Task: estimate the DFT-r2SCAN result for TiV6Mo5 (No. 65).
Answer: E_form -0.1 eV per atom

Q: What does DFT-r2SCAN give for Heusler Ni2HfGa?
A: The ω_p is 4.44 eV, the root mean square (RMS) electron velocity on the Fermi surface is 3.87 ×10⁵ m/s and the resistivity–mean free path product (ρλ) is 10.1 ×10⁻¹⁶ Ω m².

Task: estimate the DFT-r2SCAN result for ScIrGa3 (Pm-3m).
Answer: distance between the nearest iridium and gallium atoms 2.60 angstrom, NN Ga–Ga separation 2.72 angstrom and distance between the nearest scandium and gallium atoms 2.83 angstrom

Q: What does DFT-r2SCAN give for CuCr2O6 (No. 2)?
A: The mean-field ordering temperature is 348 K.

Q: What does DFT-r2SCAN give for Fr2Rb3AtO6 (No. 12)?
A: The principal component of the electric field gradient at the francium site is -35.7 ×10²¹ V/m², the η_Q(Fr) is 0.67, the principal component of the electric field gradient at the astatine site is 1.55 ×10²¹ V/m² and the η_Q(At) is 0.60.

Q: What does r2SCAN+rVV10 give for Ba3Ac2UAs6 (No. 12)?
A: The density-of-states mass of conduction electrons is 14 m₀, the N_c at 300 K is 1.4e+21 cm⁻³, the energy difference between the first and second conduction bands is 0.13 eV, the effective mass (holes) is 1.6 m₀, the m_dh* is 4.3 m₀ and the hole effective density of states (Nv) at 300 K is 2.3e+20 cm⁻³.

Q: What does DFT-r2SCAN give for Sc4Rh2PtGa (No. 166)?
A: The absorptive part of the interband relative permittivity at 0.5 eV is 92, the absorptive part of the interband relative permittivity at 0.75 eV is 52, the absorptive part of the interband relative permittivity at 1 eV is 26, the absorptive part of the interband relative permittivity at 1.25 eV is 14, the absorptive part of the interband relative permittivity at 1.5 eV is 8.9 and the absorptive part of the interband relative permittivity at 2 eV is 6.7.

Q: What does r2SCAN+rVV10 give for TlBi2 (No. 191)?
A: The reflection dip wavelength λ_dip is 470 nm and the reflectance at the local minimum of the reflection spectrum is 60 %.